r²SCAN predicts that the Cl_O defect in melt-quenched amorphous InGaZnO4 (quench rate: 270 K/ps) (charge +1, as a chloride ion, with Cl bonded to Ga at 2.21 Å, In at 2.57 Å, In at 2.65 Å) (remark: a learned potential made the glass) has an ω_max of the defect (harmonic, host fixed) of 317 cm⁻¹ and a Bader charge q_Bader of that Cl of -0.59 e.
r²SCAN gives F on O's site in amorphous In-Ga oxide (In:Ga = 1:5) (charge -1, as a fluoride ion, with two electrons trapped near it, with F bonded to Ga at 1.94 Å, In at 2.26 Å) (remark: a learned potential made the glass; the ion has left its site, so it's more like an interstitial near a neutral vacancy) an ω_max of the defect (harmonic, host fixed) of 414 cm⁻¹ and a Bader charge q_Bader of that F of -0.81 e.
r²SCAN gives a single F-for-O substitution in an amorphous oxide with cation composition In:Ga:Zn = 1:2:1 (q = +1, Ga–F–In bridging fluoride, 1.90 Å to Ga and 2.40 Å to In) (remark: a learned potential made the glass) an ω_max of the defect (harmonic, host fixed) of 407 cm⁻¹ and a Bader charge q_Bader of that F of -0.80 e.
r²SCAN gives a-In-Ga-Zn-O (In:Ga:Zn = 3:1:1) containing an Cl_i defect (charge -1, as a chloride ion, with Cl bonded to In at 2.60 Å, In at 2.76 Å, In at 2.80 Å, In at 2.91 Å) (remark: a learned potential made the glass) an ω_max of the defect (harmonic, host fixed) of 267 cm⁻¹ and a Bader charge q_Bader of that Cl of -0.69 e.